DFT results

α-Al2O3 (R-3c, rhombohedral), zinc-vacancy pair (Zn_{Al}–V_{O}), global-minimum configuration found for each charge state
functional: HSE06
remark: not checked against measurements
lowest principal value of the elastic dipole (positive if it expands the crystal) (charge -1, Fermi level at the valence band top): 0.1 eV
middle principal value of the elastic dipole (positive if it expands the crystal) (charge -1, Fermi level at the valence band top): 4.6 eV
highest principal value of the elastic dipole (positive if it expands the crystal) (charge -1, Fermi level at the valence band top): 10.3 eV

monoclinic HfO2 (P2_1/c, monoclinic), niobium-nitrogen pair (Nb_{Hf}–N_{i}), global-minimum configuration found for each charge state
functional: HSE06
remark: not checked against measurements
lowest principal value of the elastic dipole (positive if it expands the crystal) (charge +2, Fermi level at the valence band top): -4.8 eV
middle principal value of the elastic dipole (positive if it expands the crystal) (charge +2, Fermi level at the valence band top): 4.6 eV
highest principal value of the elastic dipole (positive if it expands the crystal) (charge +2, Fermi level at the valence band top): 7.0 eV